| Formula | System | Theory | Remark | Ta 4f7/2 binding energy (referenced to the Fermi level, calibrated to one measured line) [eV] | XPS chemical shift of Ta 4f7/2 from the substrate component [eV] | Initial-state contribution to the substrate-referenced tantalum 4f7/2 binding-energy shift [eV] | Final-state contribution to the Ta 4f7/2 core-level shift relative to the substrate peak [eV] |
|---|---|---|---|---|---|---|---|
| uncovered (110) face of tantalum | surface Ta atom (bonded to H and 10 Ta; 0.1 Å below the adsorbate-free surface's top heavy atom) beside reacted AlMe3 (split into C2H5Al (on Ta), H (on Ta) and CH3 (on Ta)), adsorbate coverage of 0.81 per nm² | r2SCAN ΔSCF on r2SCAN+rVV10 geometries | its lab check passed, but had no case like this; other products may be lower | 21.88 | 0.31 | 0.38 | -0.07 |